Task: estimate the optB88-vdW//r2SCAN+rVV10 result for the reaction Ni(dmap)2 → Ni(dmap)* + dmap* (Ni(dmap)2 = bis(1-dimethylamino-2-propoxo)nickel) on bare (0001) face of ruthenium (1.57 nm² periodic slab model) (remark: r2SCAN+rVV10 missed its lab check on barriers; the saddle may be that of another motion).
Answer: transition-state energy (relative to the separated reactants) -2.89 eV